First-principles data

DFT (PBEsol) run on Ni2Po2Cl in R-3m finished: phonon-limited resistivity along the most conductive direction at 300 K = 18.53 micro-ohm cm, resistivity anisotropy ρ_max/ρ_min = 9.13, Ziman resistivity ρ_e-ph at T = 77 K = 5.16 micro-ohm cm, phonon-limited TCR at 300 K = 0.35 % per K, Drude relaxation time at 300 K = 15.4 fs, PBEsol plasma energy = 3.47 eV
DFT (PBEsol) run on Zr2CS in R-3m finished: phonon-limited resistivity along the most conductive direction at 300 K = 21.58 micro-ohm cm, resistivity anisotropy ρ_max/ρ_min = 4.89, Ziman resistivity ρ_e-ph at T = 77 K = 3.02 micro-ohm cm, phonon-limited TCR at 300 K = 0.409 % per K, Drude relaxation time at 300 K = 11.7 fs, PBEsol plasma energy = 3.78 eV